Calculated properties

Formula; Case; Functional; Remark; N-H bond length, charge state 0 [angstrom]; Harmonic N-H stretching-mode wavenumber (q = 0) [cm^-1]; Anharmonic nitrogen-hydrogen stretching wavenumber, charge 0 [cm^-1]; Harmonic ν̃(N–D) for defect charge 0 [cm^-1]; N-D local vibrational mode (LVM) frequency with anharmonic correction, charge state 0 [cm^-1]
Si dangling bond (backed by three Si) with added NH2 near the interface of SiO2 on Si0.75Ge0.25(001) strained to Si; 0.8 Å deep in Si0.75Ge0.25, measured from interface 2; r2SCAN meta-GGA; "one site in one model; its depth differs with its charge; this method missed its lab check"; 1.010; 3580; 3438; 2616; 2539
N on Si's site with added H near the interface of SiO2 on Si(001) (model 3); 0.8 Å into the amorphous SiO2 from interface 1; r2SCAN meta-GGA; "one site in one model; this method missed its lab check"; 1.019; 3346; 3127; 2445; 2329
Ge dangling bond (backed by two Si and one Ge) with added NH2 near the interface of SiO2 on relaxed Si0.5Ge0.5(001); 0.9 Å deep in Si0.5Ge0.5, measured from interface 1; r2SCAN meta-GGA; "one site in one model; this method missed its lab check"; 1.013; 3547; 3405; 2592; 2515
interfacial O-vacancy–NH complex at the orthorhombic Hf0.5Zr0.5O2(100)/amorphous Al2O3 interface; within non-crystalline Al2O3, 0.7 Å from interface no. 1; r2SCAN meta-GGA; "one site in one model; this method missed its lab check"; 1.020; 3410; 3246; 2491; 2403